1. glassy phosphosilicate network of composition Si32P4O74 with 0.125 P atoms per Si, reaction P=O + H2 → P(H)-OH of one molecule with one P=O bond, at one 1.45 Å bond picked as typical, with the attacked P bonded to O at 1.45, O at 1.57, O at 1.57 and O at 1.58 Å, and the double bond's O to 1 P, in the product: r2SCAN+rVV10 (remark: the glass is a bond-switching model) distance from the attacked P to the double bond's O 1.62 Å, distance from the attacked P to the molecule's attacking H 1.41 Å, distance from the molecule's attacking H to the transferred H 2.04 Å, distance from the double bond's O to the transferred H 0.97 Å